Simulation summary

* Ca2LaSb2 (space group P-3m1): r2SCAN+rVV10 colour CIELAB (L*) 66, colour CIELAB (a*) -4, colour CIELAB (b*) 5, colour CIELAB (C*) 6
* La3CuAl3 (space group C2/m): r2SCAN colour CIELAB (L*) 82, colour CIELAB (a*) -1, colour CIELAB (b*) 0.00, colour CIELAB (C*) 1
* Nb12ZnGa3 (space group Pmmm): r2SCAN colour CIELAB (L*) 82, colour CIELAB (a*) 2, colour CIELAB (b*) 5, colour CIELAB (C*) 5
* InFe$_{2}$Sc$_{2}$ (space group C2/m, #12): r2SCAN colour CIELAB (L*) 76, colour CIELAB (a*) 1, colour CIELAB (b*) 3, colour CIELAB (C*) 3
* Zr3PdAl3Si2 (space group P-62m): r2SCAN colour CIELAB (L*) 77, colour CIELAB (a*) 1, colour CIELAB (b*) 4, colour CIELAB (C*) 4
* Sn$_{2}$MgAgSe$_{4}$ (space group P2/m, #10): r2SCAN colour CIELAB (L*) 66, colour CIELAB (a*) 0.00, colour CIELAB (b*) -9, colour CIELAB (C*) 9
* MnLaGe$_{3}$ (space group P6$_{3}$/mmc, #194): r2SCAN colour CIELAB (L*) 78, colour CIELAB (a*) 2, colour CIELAB (b*) -1, colour CIELAB (C*) 2
* Sc$_{3}$YSe$_{4}$ (space group Cmmm, #65): r2SCAN colour CIELAB (L*) 71, colour CIELAB (a*) 9, colour CIELAB (b*) 52, colour CIELAB (C*) 52